Simulation summary

Tl4WTeO12 (P321) by r²SCAN+rVV10 → shear modulus 37 GPa, Young's modulus 101 GPa
Ba2MgAl5Si2 (P-4m2) by r²SCAN → shear modulus 39 GPa, Young's modulus 95 GPa
BiVO4 (P2_1/m) by r²SCAN → shear modulus 27 GPa, Young's modulus 65 GPa
NiAgCd2 (Fm-3m) by r²SCAN → shear modulus 21 GPa, Young's modulus 60 GPa